Simulation summary

formula, space group, method, remark, result
SrVO3, #140, r²SCAN+U, "may be too low, without LO-TO splitting", frequency of the highest phonon mode 761 cm⁻¹
Na3LiZnTeO6, C2, r2SCAN, -, frequency of the highest phonon mode 692 cm⁻¹; maximum ω_LO(Γ) 692 cm⁻¹; DOS-weighted average phonon frequency ω_av 336 cm⁻¹; Debye temperature θ_D from the average phonon frequency 645 K; largest gap in the phonon spectrum 21 cm⁻¹; zero-point energy 62.5 meV/atom